{"compound": "(11-20)-oriented hexagonal Ta4AuSiC2 surface", "space_group": "#187", "system": "film thickness 7.9 Å", "method": "SOGGA", "remark": "doubtful: it includes the strain energy of another functional's geometry", "γ_surf [J/m2]": 2.94}
{"compound": "(010)-oriented monoclinic Ta4W3 surface", "space_group": "#8", "system": "film thickness 4.8 Å", "method": "PET-OMAD-S (machine-learned potential)", "γ_surf [J/m2]": 3.38}
{"compound": "(11-20)-oriented trigonal YAgSe2 surface", "space_group": "#164", "system": "film thickness 12.1 Å", "method": "mBEEF", "remark": "doubtful: it includes the strain energy of another functional's geometry", "γ_surf [J/m2]": 0.48}
{"compound": "(110)-oriented tetragonal WPt5Zn4 surface", "space_group": "#123", "system": "film thickness 7.9 Å", "method": "r2SCAN+rVV10", "γ_surf [J/m2]": 2.38}
{"compound": "(001)-oriented orthorhombic SrAg2GeS4 surface", "space_group": "#23", "system": "film thickness 3.8 Å", "method": "optB88-vdW", "remark": "doubtful: it includes the strain energy of another functional's geometry", "γ_surf [J/m2]": 0.55}
{"compound": "(001)-oriented tetragonal PtCu2 surface", "space_group": "#141", "system": "film thickness 11.1 Å", "method": "SevenNet-0 (machine-learned potential)", "γ_surf [J/m2]": 1.72}
{"compound": "(001)-oriented orthorhombic BaAg2HfSe4 surface", "space_group": "#23", "system": "film thickness 12.7 Å", "method": "rMS-RPBEl", "remark": "doubtful: it includes the strain energy of another functional's geometry", "γ_surf [J/m2]": 0.09}
{"compound": "(10-11)-oriented rhombohedral Ta3Mo4 surface", "space_group": "#166", "system": "film thickness 11.4 Å", "method": "PET-MAD-S 1.6 (machine-learned potential)", "γ_surf [J/m2]": 3.38}